First-principles data

## MnIn2Cl2F2 (C2/m)
r2SCAN+U+rVV10 results
layer thickness between outermost atomic planes: 3.66 Å
lattice strain on going from bulk to free-standing monolayer: 0.0 %
d_interlayer (bulk): 6.67 Å
shortest distance between atoms in adjacent layers: 3.56 Å

## Ni3Ge2 (Pmma), (001) slab, outermost layer NiGe, subsurface 2 Ni and, on the other side, outermost layer Ge, subsurface 2 Ni
DFT (r2SCAN) results
avg. surface energy γs: 1.47 J/m²
half the trace of the mean surface stress tensor (tensile positive): 1.8 N/m

## ZnGaON (Pca21), (100) slab, outermost layer ZnGaON, subsurface ZnGaON, from the bulk band edges
DFT (r2SCAN) results
electron affinity χ: 4.36 eV

## V2O3(SeO3)2 (P21/c), F on O's site, site 4e at 0.06 0.54 0.84
r2SCAN+rVV10 with HSE06 band edges results
remark: further charges may be stable
unpaired electron number in the q = +1 state: 0.00
unpaired electron number in the q = 0 state: 1

## 4H-SnS2 (P63mc), Al on Sn's site
hybrid DFT (HSE06) results
remark: further charges may be stable
(−/+) level relative to the valence band maximum: 0.69 eV
(−/+) level's depth below the conduction band minimum: 1.46 eV

## hexagonal-diamond germanium (P63/mmc), Sb_Ge, growth conditions giving the lowest defect formation energy
r2SCAN with HSE06 band edges results
remark: further charges may be stable
defect formation energy with EF halfway between the VBM and CBM: 0.80 eV

## β-Ga2O3 (C2/m), F on O's site next to Zn on Ga's site
PBE0 results
(0/+) level relative to the valence band maximum: 0.92 eV

## molybdenite (molybdenum(IV) sulfide) (P63/mmc), La_Mo
DD-RSH-CAM results
remark: further charges may be stable
(−/0) level relative to the valence band maximum: 0.38 eV
(−/0) level's depth below the conduction band minimum: 1.09 eV
(2−/−) level relative to the valence band maximum: 0.73 eV
(2−/−) level's depth below the conduction band minimum: 0.74 eV

## monoclinic silicon monoarsenide, C_As, 4i site at (0.33, 0, 0.33), under the growth conditions most favorable for the defect
r2SCAN+rVV10 with HSE06 band edges results
defect formation energy with EF halfway between the VBM and CBM: 1.82 eV

## CsMgH3 (R-3m), Sc_Mg, multiplicity 6, Wyckoff letter c, fractional position 0, 0, 0.38
hybrid DFT (HSE06) results
(0/+) level relative to the valence band maximum: 2.79 eV
(0/+) level's depth below the conduction band minimum: 0.89 eV

## LiBeN (P21/c), V_N
hybrid DFT (HSE06) results
(−/0) level relative to the valence band maximum: 3.75 eV
(−/0) level's depth below the conduction band minimum: 0.15 eV

## zircon-type ZrSiO4, (V_O–V_O) defect complex
DFT (r2SCAN) results
pairing energy (isolated defects minus complex) for V_O (q = +2) + V_O (q = +2) → (V_O–V_O) (q = +4): 1.02 eV
pairing energy (isolated defects minus complex) for V_O (q = 0) + V_O (q = +1) → (V_O–V_O) (q = +1): 1.21 eV
pairing energy (isolated defects minus complex) for V_O (q = 0) + V_O (q = 0) → (V_O–V_O) (q = 0): 0.35 eV
pairing energy (isolated defects minus complex) for V_O (q = -1) + V_O (q = -1) → (V_O–V_O) (q = -2): 0.45 eV
pairing energy (isolated defects minus complex) for V_O (q = -2) + V_O (q = -1) → (V_O–V_O) (q = -3): 0.24 eV

## La2PtCu (Pmc21), (001) slab, outermost layer La, subsurface Pt and, on the other side, outermost layer La, subsurface Cu
DFT (r2SCAN) results
avg. surface energy γs: 1.07 J/m²
half the trace of the mean surface stress tensor (tensile positive): 1.5 N/m

## SrMgSi (Pnma), V_Si
r2SCAN with HSE06 band edges results
remark: further charges may be stable
unpaired electron number in the q = +2 state: 0.00
unpaired electron number in the q = +1 state: 1

## triboron silicide (Imma), (110) slab, outermost layer B, subsurface 2 B
DFT (r2SCAN) results
offset of occupied surface levels above the VB edge: 0.22 eV
unoccupied surface-state depth (Ec − Ess): 0.15 eV
mean of the two principal surface stresses (tension positive): -1.3 N/m

## RbMnF4·H2O (C2/c), (10-1) slab, outermost layer H, subsurface HO, from the bulk band edges
hybrid DFT (HSE06) results
valence band maximum below the vacuum level: 7.50 eV